| Compound | Case | Method | Remark | Result |
|---|---|---|---|---|
| germanium-I | F interstitial defect next to a vacancy, at the measured lattice, charge -2, spin 1/2, about C1 symmetry, nucleus: F with 1 Ge at 1.80 Å, part of the defect, 2.6 Å from the atom with the most spin | HSE06 | probably depends on the cell's size; sensitive to the k-mesh; in a test radical the isotropic part was over 25% off the all-electron value | principal ¹⁹F hyperfine value (smallest in size) 1.00 MHz; principal ¹⁹F hyperfine value (middle in size) 8.90 MHz; principal ¹⁹F hyperfine value (largest in size) 65.4 MHz; core-polarization part of the isotropic ¹⁹F hyperfine coupling -16.1 MHz |
| aqueous reaction Si(NH₂)₃-NHSi(OH)₃ + F⁻ (Si–N cleavage, SiN_x cluster model) | associative pathway, 3 additional explicit waters, etchant concentration 1 mol/L | ωB97M-V/C-PCM//B3LYP-D4 | this method missed its lab check | Gibbs energy of the fourth intermediate relative to the separated reactants (adduct, 25 °C) 26.3 kJ/mol; Gibbs energy of the fifth transition state relative to the separated reactants (Si-N breaks, 25 °C) 32.9 kJ/mol; Gibbs energy of the product complex relative to the separated reactants (25 °C) -28.2 kJ/mol |
| non-crystalline Si₃N₄ with 4.3 surface NH₂ and 4.3 surface NH per square nanometer | reaction N-H* + MoCl5 → N-MoCl4* + HCl at a full inhibitor layer of octylphosphonic acid (bound by OctPO3H2 + NH2* → PC8H18O3* + NH3; 4.3 per nm²), in-plane cell area 1.16 nm² | r2SCAN+rVV10 | not checked against measurements; from a constrained structure, not a true saddle; its edge-sharing tetrahedra may be unusually reactive; one patch of a glass that a learned potential made; other bonds change too; the slab has a lower form | transition-state energy (relative to the separated reactants) 4.09 eV; activation barrier (from the adsorbed state) 4.63 eV; shift of the transition-state energy by the inhibitor (inhibited less uninhibited surface, each at its best site) 5.08 eV |
| bare Rh(111) | Cl atom (bonded to Ta, and to 2 Rh of the surface; one of 2 alike) of intact adsorbed TaCl5, coverage 1.01 per nm² | PBEsol ΔSCF on r2SCAN+rVV10 geometries | its lab check passed, but had no case like this | core-level Cl 2p3/2 binding energy (from the Fermi level, calibrated to one measured line) 198.80 eV |